DFT results

* ZnInGaO4 in R3m, Er on Ga's site, ordered model, neutral, averaged over directions: HSE06 (partly with r²SCAN force constants) + T-matrix and Boltzmann transport (remark: the same calculation in r2SCAN missed its lab check; the real, disordered material conducts heat much less well) defect concentration for a 10% reduction in lattice thermal conductivity at 300 K 3.9e+19 per cm³, defect concentration for a 50% reduction in lattice thermal conductivity at 300 K 9.9e+20 per cm³
* bare TiN(100), reaction Ru(dmbd)(CO)3 → Ru(dmbd)(CO)2* + CO* (Ru(dmbd)(CO)3 = tricarbonyl(2,3-dimethylbutadiene)ruthenium) at a full inhibitor layer of butylphosphonic acid (bound by BuPO3H2 → PC4H10O3* + ½ H2; 5.6 per nm²), 1.78 nm² cell: optB88-vdW//r²SCAN+rVV10 (remark: not checked against measurements; a surface atom is drawn up, over an unknown barrier; from a constrained structure, not a true saddle; its electronic state is in doubt) apparent activation energy relative to the separated reactants 10.40 eV, barrier height measured from the adsorbed state 11.01 eV, change in transition-state energy due to the inhibitor (inhibited − uninhibited, most favorable site on each) 11.24 eV
* lone lithium (Li) atom on free-standing pristine graphene, lattice stretched 4% in both in-plane directions, at its adsorption site: r²SCAN+rVV10 (remark: this method missed its lab check) normal distance to the central plane of the 2D layer 1.71 Å
* methylated silica glass (SiCOH) with three Si atoms for every two methyl groups (simulation cell Si27C18O45H54), reaction Si-CH3 + H2S → Si-SH + CH4 of one molecule with one Si-CH3 bond, typical-bond average, N = 3: PBE0-D3(BJ) on r²SCAN+rVV10 geometries (remark: the same calculation in r2SCAN+rVV10 missed its lab check on reaction energies; the glass is a bond-switching model) overall reaction energy from the separated molecule and glass to the reacted glass and gaseous by-product (negative if exothermic) -0.67 eV